DFT results

1. orthorhombic HfO2 in Pca2_1, no. 29, H–Mg complex (H_i–Mg_Hf), charge 0, spin 1/2, about C1 symmetry, nucleus: Hf with 7 O at 2.02 to 2.27 Å, 2.27 Å from the atom with the most spin: PBEsol on HSE06 geometries (remark: this charge is never the stable one; the electron may be partly the host's own; the isotropic part lacks core polarization) isotropic hyperfine coupling constant of ¹⁷⁷Hf -12.3 MHz, ¹⁷⁷Hf anisotropic hyperfine parameter b (A∥ = a + 2b) -0.31 MHz
2. HfZrO4 in Pc, La on Hf's site next to N on O's site, polar orthorhombic phase, Hf and Zr in alternate (001) planes, charge +1, spin 1/2, on the O site with 2 Hf and 2 Zr at a mean 2.19 Å, about C1 symmetry, nucleus: Hf with 6 O at 1.97 to 2.27 Å and 1 N at 2.15 Å, 2.15 Å from the atom with the most spin: DD-PBE0 on HSE06 geometries (remark: this charge is never the stable one; the isotropic part lacks core polarization) isotropic hyperfine coupling constant of ¹⁷⁷Hf -10.0 MHz, ¹⁷⁷Hf anisotropic hyperfine parameter b (A∥ = a + 2b) -0.26 MHz